First-principles data

PBE0-D3(BJ)//ωB97X-D3(BJ) run on gaseous WSF2, name: difluorosulfidotungsten (remark: not checked against measurements) finished: first vertical ionization energy = 8.77 eV, adiabatic ionization potential = 8.67 eV, vertical EA = 1.34 eV, adiabatic electron affinity = 1.66 eV, E(neutral) − E(anion) at the anion's equilibrium geometry = 1.99 eV
r2SCAN + one-dimensional multiphonon theory with HSE06 coupling run on 4H-SiC [P63mc], interstitial Ta, net spin 1 μB at charge 0 and 0 μB at charge -1 (remark: such values missed their lab check badly, and real capture can be far faster) finished: σn (direct multiphonon, 300 K, q = 0) = 1.5e-15 cm²
rev-vdW-DF2 run on dissociation of adsorbed MoF4 into MoF3* and F* on Si-terminated Mo5Si3(110) (remark: the saddle is mainly another motion than the bond's breaking; further bonds break past the saddle) finished: Mo-F bond length in the transition state (breaking bond) = 2.32 Å, absolute value of the transition-state imaginary frequency, frozen slab = 16 cm^-1, Bader charge on the adsorbate in the transition state (net) = -1.26 e, ZPVE correction to the forward barrier height = -0.01 eV
PBEsol + non-self-consistent spin-orbit coupling on rescaled r2SCAN geometries run on PtSi [Pnma], free-standing 0.6 nm thick (001) film, 8 atomic layers, both faces Si-terminated and cut 0.66 Å above the next Pt layer, 300 K, current along [010] (remark: not checked against measurements) finished: ballistic conductance per unit width = 6.91 G₀/nm, specific ballistic conductance Gb/A = 0.904 ×10¹⁵ S/m², ratio of ballistic conductance per cross-sectional area to that of the bulk = 2.22, σ/σ_bulk in the constant relaxation time approximation with τ = τ_bulk = 1.86
r2SCAN meta-GGA run on amorphous In-Ga oxide (In:Ga = 1:2), Ga atom (bonded to 4 O; 3.26 Å from the defect) at interstitial H (charge -1; as H on metal; nearest metals In at 1.9 Å, In at 1.9 Å, Ga at 2.7 Å, Ga at 2.8 Å and Ga at 3.3 Å) (remark: not checked against measurements; a learned potential made the glass; usually not the lowest form at this charge; without the cell's charged background, about 0.2 eV higher per unit of positive charge; with the core hole its sign may differ) finished: initial-state gallium 1s core-electron binding energy minus its mean value in the film without defects = 0.27 eV, Ga 1s binding energy shift in the initial-state approximation, relative to the same atom without the defect = -0.10 eV
r2SCAN+rVV10 run on single W atom adsorbed on the Cl-passivated Si(100)-2×1 surface with one Cl per dimer atom (remark: this method missed its lab check on metal adatoms; the adatom is metastable, as it's lower once it enters or rearranges the surface; it lies within the top layers, so is no ordinary adatom) finished: atomic adsorption energy with respect to the isolated atom (negative means binding) = -3.805 eV
transition-state theory on rev-vdW-DF2//r2SCAN+rVV10 run on bare W(110), butanal adsorbed, 1.13 nm² cell (remark: this method missed its lab check on desorption) finished: kB T² d ln k_des/dT for molecular desorption at 250 °C = 2.34 eV, lg(k_des/s⁻¹), molecular desorption, T = 150 °C = -9.1, lg(k_des/s⁻¹), molecular desorption, T = 250 °C = -3.8, lg(k_des/s⁻¹), molecular desorption, T = 350 °C = -0.2, lg(k_des/s⁻¹), molecular desorption, T = 450 °C = 2.4
PBEsol ΔSCF on r2SCAN+rVV10 geometries run on clean Ru(0001), F atom (bonded to Ta, and to Ru of the surface; one of 3 alike) of intact adsorbed TaF5, at a coverage of 0.99/nm² (remark: not checked against measurements) finished: core-level shift (CLS) of F 1s, after addition of the surface's pre-adsorption work function, with respect to F bonded to Ta and 1.88 Å from its heavy neighbour in the free TaF5 molecule = -2.93 eV